{"formula": "Y4Ti3GeO14", "sg": "R-3m", "case": "vacancy on the germanium sublattice, defect formation energy minimized over growth conditions", "xc": "r²SCAN with HSE06 band edges", "formation energy at the VBM for charge state +4 [eV]": 0.73, "formation energy at the VBM for charge state +3 [eV]": 2.13}
{"formula": "KNaLaNbO5", "sg": "P4/nmm", "case": "substitutional tungsten impurity at the niobium site, defect formation energy minimized over growth conditions", "xc": "r²SCAN with HSE06 band edges", "formation energy at the VBM for charge state +1 [eV]": -3.71, "formation energy at the VBM for charge state 0 [eV]": 0.51, "formation energy at the VBM for charge state -1 [eV]": 5.47}